Computed values

Within r2SCAN+D4, Ge2P2Se6 in P21/c is found to have a density ρ of 4.41 g/cm³ and a signed distance to the hull of all other phases (positive above) of 54 meV/atom. In experiments on Ge2P2Se6 (amorphous), the density is 3.9 g/cm³ (glass).
K2Sn2O3 in Pmmn was studied in r2SCAN+rVV10, where its density ρ equals 4.23 g/cm³, its signed distance to the hull of all other phases (positive above) equals -47 meV/atom and its cohesive energy (E_coh) equals 4.11 eV atom⁻¹. When K2Sn2O3 (rhombohedral, R-3m) is measured, the density is 3.98 g/cm³.